At the MS1 level, neutral copper on the silicon site (CuSi) (site 1 of 2) in rhombohedral Cu1 Ga1 O6 Si2 (R3) (supercell of 40 atoms) (remark: doubtful: the moment doesn't fit the electron count, so bands are partly filled on this k-mesh) shows a total spin moment per cell of 2.433 Bohr magnetons and a highest spin moment of any atom of 0.678 Bohr magnetons.

At the HSE12s+SOC level, Sr2LuBiO6 (P21/c) shows a theoretical minimum direct energy gap of 4.421 eV.